Formula  Symmetry  Case  Functional  Remark  Result
orthorhombic YMnO3 (100) surface  Pnma  d_slab = 5.6 Å  DFT (PBEsol)  -  conduction band minimum below the vacuum level 4.02 eV
GaS  -  substitutional As on the S site in a sheet, doped with 25% arsenic, biaxially strained in-plane by +1.2%  TPSS  doubtful  vacuum work function 5.69 eV
monoclinic ordered Ge0.375Si0.625  Pm  substitutional As on the Si site (site 1 of 5), site fraction 1/20  r2SCAN meta-GGA  -  calculated max. energy gap near E_F 0.722 eV; calculated E_LUMO − E_HOMO 0.000 eV
orthorhombic ordered W0.75Mo0.25Te2  Pmm2  neutral missing W atom (site 1 of 3), pure-element reservoirs, 24-atom supercell  rev-vdW-DF2  -  energy of formation 2.37 eV
monoclinic ordered Sc0.5Al0.5N  Cm  -  r2SCAN meta-GGA  -  a 5.851 Å; cell parameter along the b axis 10.08 Å; lattice parameter c 4.930 Å
hexagonal GeC  P6_3/mmc  -  HSE06 hybrid DFT  -  calculated lowest direct band-gap energy E_dir 1.123 eV
trigonal VSiC2  P3m1  neutral missing Si atom (site 2 of 2), 32 atoms/cell  DFT (PBEsol)  -  avg. 1NN radial relaxation around the defect (+ outward, − inward) 0.250 Å; largest displacement of a host atom 0.470 Å
trigonal Ti2MnFe9N3  P-3m1  -  rSCAN  doubtful  density of states within about 0.4 eV of the Fermi energy 0.794 states/eV per atom; degree of spin polarisation around E_F -54.51 %; maximum spin magnetic moment on a single atom 3.672 μ_B
ZrTaC2  Pmm2  neutral C vacancy (site 3 of 6), 24-atom cell, from the pure elements  DFT (PBEsol)  -  energy of formation 0.87 eV
K5Cl3Br2  C2/m  (100) surface, 13.3 Å film  HSE06@PBE  -  conduction band minimum below the vacuum level 2.23 eV
BaSrScTaO6  F-43m  -  DFT (PBEsol)  -  average volume per atom 13.5 Å^3/atom
L10 CoNi (110) surface  -  d_slab = 6.9 Å  DFT-LDA  -  density of states within about 0.2 eV of the Fermi energy 1.320 states/eV per atom; degree of spin polarisation around E_F -72.33 %; maximum spin magnetic moment on a single atom 1.775 μ_B
Ge5Si3  P3m1  neutral Si-on-Ge antisite (site 1 of 5), 32-atom cell  DFT-LDA  -  calculated max. energy gap near E_F 0.217 eV; calculated E_LUMO − E_HOMO 0.217 eV
TiNbRu2  Fm-3m  Mo substituting for Ti, 25% Mo  WC  doubtful  density of states within about 0.4 eV of the Fermi energy 1.052 states/eV per atom
orthorhombic SiSeS  Pban  substitutional Br on the Se site, site fraction 1/16  PBE+D3(BJ)  -  a 5.655 Å; cell parameter along the b axis 9.627 Å; lattice parameter c 11.47 Å; avg. dopant–NN distance (2 neighbors) 2.671 Å; per-atom volume change ΔV/V_0 1.055 %
AgCu3O2  R-3m  (0001) surface, 9.2 Å film  MACE-MPA-0 (machine-learned potential)  -  surface energy γ 0.29 J m⁻²